- Pt4CoFe5 [Pmmm]: PET-OMat-S (machine-learned potential) compression modulus 188 GPa
- MnAl (manganese aluminum) [Pm-3m], Be incorporated on the Mn sublattice, 25% Be substitution: DFT-PBEsol DOS within ~0.4 eV of EF 0.838 states/eV per atom, electron spin polarization in an energy window around EF -53.76 %, total spin moment per cell 4.341 Bohr magnetons, largest single-site spin moment (m_max) 1.489 Bohr magnetons